{"formula": "bare cubic TaN(100), distorted", "case": "surface Ta atom (bonded to 5 N, and to O of the adsorbate; 0.7 Å below the adsorbate-free surface's top heavy atom; one of 2 alike) beside intact adsorbed W(CO)6, coverage 0.65 per nm²", "xc": "RPBE ΔSCF on r2SCAN+rVV10 geometries", "remark": "its lab check passed, but had no case like this; the thin slab distorts; the surface is metastable, as it has a lower form; a lower magnetic state wasn't used; the slab is probably too thin, so it may be 0.4 eV off; its calibration, in a metal, may not carry over", "core-level Ta 4f7/2 binding energy (from the Fermi level, calibrated to one measured line) [eV]": 23.94}